With PBE0-D3(BJ), we obtain for the gas-phase reaction HfCl3(O2CH) → HfHCl3 + CO2 (remark: not checked against measurements; the saddle lies below the separated products) a single-step barrier height in enthalpy at 298 K of 171.0 kJ/mol and an entropy change from reactants to transition state at 298 K and 1 bar, one step of -2 J/(mol K). Calculations on the gas-phase protolysis TaF5 + (CH3)3CNH2 → Ta((CH3)3CNH)F4 + HF with PBE0-D3(BJ)//ωB97X-D3(BJ) (remark: the same calculation in ωB97M-V missed its lab check on activation energies; the saddle lies below the separated products) yield a ΔH‡(298 K) relative to separated reactants on the singlet surface of 39.9 kJ/mol. Calculations on the gas-phase reaction Zr(N(CH3)2)4 + cyclo[NHSiH2NHSiH2] → Zr(cyclo[NSiH2NHSiH2])(N(CH3)2)3 + HN(CH3)2 (second reactant: a molecular model of a silazane ring of two Si; surface modeled: silicon nitride) with PBE0-D3(BJ)//ωB97X-D3(BJ) (remark: not checked against measurements; a structure keeps a stray imaginary mode) yield a ΔH‡(298 K) relative to separated reactants on the singlet surface of -15.9 kJ/mol. Calculations on the gas-phase reaction EtCpH → cyclo[C(CHCH3)CHCHCHCH] + H2 (EtCpH: 1-ethylcyclopentadiene) with r2SCAN-D4//PBE0-D3(BJ) (remark: the same calculation in ωB97M-V missed its lab check on main-group barriers) yield an activation enthalpy of an individual reaction step at 298 K of 363.0 kJ/mol. With r2SCAN+rVV10//PBE0-D3(BJ), we obtain for the gas-phase reaction Al(C2H5)2(hfac) → AlH(C2H5)(hfac) + C2H4 (hfac: hexafluoroacetylacetonate) (remark: the same calculation in ωB97M-V missed its lab check on main-group barriers) an activation enthalpy of an individual reaction step at 298 K of 197.3 kJ/mol. With ωB97M(2)//PBE0-D3(BJ), we obtain for the gas-phase reaction Ir(EtCp)(cod) + H2O → Ir(OH)(cod) + EtCpH (cod: 1,5-cyclooctadiene) (remark: not checked against measurements; the saddle lies below the separated products; the barrier from the reactants' complex may be much higher) an enthalpy of activation at 298 K (one step, relative to separated reactants) of 133.8 kJ/mol. Calculations on the gas-phase reaction AlH(CH3)2 → Al(CH3) + CH4 with PBE0-D3(BJ) (remark: the same calculation in ωB97M-V missed its lab check on main-group barriers) yield an activation enthalpy of an individual reaction step at 298 K of 294.0 kJ/mol and an Eyring activation entropy at 298 K and 1 bar (single step) of -3 J/(mol K). With r2SCAN-D4//PBE0-D3(BJ), we obtain for the gas-phase reaction ReO3(OiPr) → ReO3H + Me2CO (remark: not checked against measurements) a single-step barrier height in enthalpy at 298 K of 199.7 kJ/mol. With ωB97M(2)//PBE0-D3(BJ), we obtain for the gas-phase reaction W(OMe)5 → WH(OMe)4 + HCHO (remark: not checked against measurements; the saddle lies below the separated products; the functionals disagree widely) a single-step barrier height in enthalpy at 298 K of 192.0 kJ/mol. With optB88-vdW//PBE0-D3(BJ), we obtain for the gas-phase reaction SiH3N(C(CH3)(NCH(CH3)2))(CH(CH3)2) → CH3CH(CH3)NC(CH3)NC(CH3)CH3 + SiH4 (remark: the same calculation in ωB97M-V missed its lab check on main-group barriers) an activation enthalpy of an individual reaction step at 298 K of 194.8 kJ/mol. With PW6B95-D3(BJ)//ωB97X-D3(BJ), we obtain for the gas-phase oxidative addition Rh(C2H4)2(acac) + SiH4 → RhH(C2H4)2(SiH3)(acac) (acac: acetylacetonate) (remark: the same calculation in ωB97M-V missed its lab check on activation energies) a ΔH‡(298 K) relative to separated reactants on the singlet surface of 27.6 kJ/mol. Calculations on the gas-phase reaction MoCp(allyl)(CO)2 + NH3 → Mo(allyl)(NH2)(CO)2 + CpH with ωB97M(2)//PBE0-D3(BJ) (remark: not checked against measurements; the barrier from the reactants' complex may be much higher) yield an enthalpy of activation at 298 K (one step, relative to separated reactants) of 232.4 kJ/mol. Calculations on the gas-phase reaction Ru(cymene) + Si(NH2)4 → RuH(NHSi(NH2)3)(cymene) (second reactant: a molecular model of an amino group; surface modeled: silicon nitride; cymene: p-cymene) with r2SCAN-D4//ωB97X-D3(BJ) (ωB97X-V for some structures) (remark: not checked against measurements; another of the model's groups binds in the highest saddle, which may lie too low) yield a ΔH‡(298 K) relative to separated reactants on the singlet surface of -114.6 kJ/mol. With r2SCAN-D4//ωB97X-D3(BJ), we obtain for the gas-phase silylation Ta((CH3)3CN)(N(CH3)2)3 + Si2H6 → Ta((CH3)3CN)(N(CH3)2)2(SiH3) + SiH3N(CH3)2 (remark: not checked against measurements) a ΔH‡(298 K) relative to separated reactants on the singlet surface of 52.8 kJ/mol. With PW6B95-D3(BJ)//ωB97X-D3(BJ), we obtain for the vapor-phase conversion of SiH2Cl2 and SiH3N(CH3)2 into SiHCl2N(CH3)2 and SiH4 by exchange of ligands (remark: not checked against measurements; part of the path wasn't followed, so the barrier may be higher) a ΔH‡(298 K) relative to separated reactants on the singlet surface of 63.6 kJ/mol. With ωB97M-V//PBE0-D3(BJ), we obtain for the gas-phase reaction Ir(allyl)(cod) + NH3 → Ir(NH2)(cod) + propene (cod: 1,5-cyclooctadiene) (remark: not checked against measurements; the saddle lies below the separated products; the barrier from the reactants' complex may be much higher) an enthalpy of activation at 298 K (one step, relative to separated reactants) of 63.2 kJ/mol, a ΔG‡ (298 K, 1 bar), one step, relative to separated reactants of 110 kJ/mol, a ΔG‡ (500 K, 1 bar), one step, relative to separated reactants of 143 kJ/mol and a ΔG‡ (700 K, 1 bar), one step, relative to separated reactants of 175 kJ/mol.